[rev-vdW-DF2 on r²SCAN+rVV10 geometries] single In atom on unsupported 1H-phase MoSe2 monolayer with a Mo vacancy and three of the Se atoms bonded to it also missing, cut from the upper face (remark: not checked against measurements; leaving the opening costs more): barrier to pass through the sheet from where it lands (from above) = 0.46 eV, barrier to pass through the sheet from where it lands (from below) = 0.41 eV, barrier to pass through the sheet from its deepest site = 0.48 eV
[r2SCAN] Si dangling bond (backed by two Si and one O) with added OH near the interface of HfO2 on Si(001), top interface HfO2/Si(001), no. 1, 0.5 Å on the Si side (remark: one site in one model; shallow levels aren't counted; a lower structure may be missing): stable charge across the gap of Si = 0.00 e
[r2SCAN] Zn-site Sn with added H close to the a-Al2O3/a-InGaZn4O7 interface, a-InGaZn4O7 side of interface 1, d = 0.3 Å (remark: one site in one model; not checked against measurements): binding energy (positive if bound) relative to a free H atom (charge +2 before and after) = 2.37 eV, binding energy (positive if bound) relative to a free H atom (charge +1 before and after) = 3.58 eV, binding energy (positive if bound) relative to a free H atom (Fermi level at the CBM of amorphous InGaZn4O7) = 3.05 eV
[transition-state theory on PBE0-D3(BJ)] gas-phase reaction Si(iPr)F3 → SiHF3 + propene (remark: not checked against measurements): log10 of the high-pressure rate constant in s⁻¹ (200 °C) = -24.5, log10 of the high-pressure rate constant in s⁻¹ (300 °C) = -18.0, log10 of the high-pressure rate constant in s⁻¹ (400 °C) = -13.3